Simulation summary

formula; case; theory; remark; result
adsorbed Ru(acac)2(CO)2 → adsorbed Ru(CH3C(O)CHC(CH2)O)(acac)(CO)2 + adsorbed H on Ru(0001) pre-covered by C2H5 at 4.4 nm⁻²; 1.59 nm² cell, acac: acetylacetonate; RPBE//rev-vdW-DF2; "the layer rearranges into a higher form than its reference, and a lower one may exist; the search may have missed a lower arrangement of the layer; the reactant is unbound in this method, so this means little; the top lies below the separated reactants or products"; energy barrier for the surface reaction from the adsorbed initial state -0.01 eV
the reaction (CH3)2NNH2* → CH3N(CH2)NH2* + H* on Rh(111) precovered with 1.9 (MeCp) per nm²; 1.57 nm² cell; rev-vdW-DF2; this method missed its lab check on clean surfaces' barriers; energy barrier for the surface reaction from the adsorbed initial state 0.69 eV
surface reaction HCOOH* → CHOH* + O* over Ir(111) in the presence of 1.9 adsorbed acac groups per nm²; 1.61 nm² cell, acac: acetylacetonate; r2SCAN+rVV10//rev-vdW-DF2; the same calculation in rev-vdW-DF2 missed its lab check on clean surfaces' barriers; "energy barrier for the surface reaction from the adsorbed initial state 0.97 eV; reverse activation energy relative to the separately adsorbed products 0.92 eV"
the reaction CO* → C* + O* on Mo(110) precovered with 10.7 F per nm²; 1.12 nm² cell; RPBE//rev-vdW-DF2; "the layer rearranges into a higher form than its reference, and a lower one may exist; the layer has a lower arrangement that the search missed"; energy barrier for the surface reaction from the adsorbed initial state 1.64 eV
reaction Co(tmeda)Cl2* → Co(CH3N(CH2)CH2CH2N(CH3)CH3)Cl2* + H* on Si-terminated CoSi2(111) precovered with 6.1 I per nm²; 1.49 nm² cell, tmeda: tetramethylethylenediamine; r2SCAN+rVV10//rev-vdW-DF2; "the same calculation in rev-vdW-DF2 missed its lab check on clean surfaces' barriers; an adsorbed state may be short-lived; the layer rearranges into a higher form than its reference, and a lower one may exist; the search may have missed a lower arrangement of the layer; the barrier may be too low, as DFT didn't follow the whole path"; energy barrier for the surface reaction from the adsorbed initial state 0.62 eV
decomposition of chemisorbed or physisorbed AlH(CH3)2Cl to surface-bound AlH(CH3)2 and Cl on Al/Ru-terminated RuAl(110); -; rev-vdW-DF2; "this method missed its lab check; the saddle is mainly another motion than the bond's breaking; further bonds break past the saddle"; energy barrier for the surface reaction from the adsorbed initial state 0.00 eV
reaction Al(dmap)(CH3)2* → Al(dmap)(CH3)* + CH3* on Al/Cu-terminated η2-CuAl(001) (axes b < c < a); dmap: 1-dimethylamino-2-propoxide; rev-vdW-DF2; this method missed its lab check; "energy barrier for the surface reaction from the adsorbed initial state 0.43 eV; transition-state energy relative to the gas-phase reactant -1.48 eV"